Calculations on orthorhombic MoP₂ (space group Cmc2₁, orthorhombic) (geometry optimized at the r²SCAN level, axis convention a < c < b) with PBEsol yield a ballistic conductance per area (across the (111) plane) of 0.175 ×10¹⁵ S/m².
With CCSD(T)//ωB97X-D3(BJ), we obtain for the gas-phase ion-pair formation e⁻ + [InH3]2 → InH3⁺ (as loosely held pieces) + InH3⁻ + e⁻ (remark: not checked against measurements) a thermochemical threshold energy at 0 K of 10.01 eV.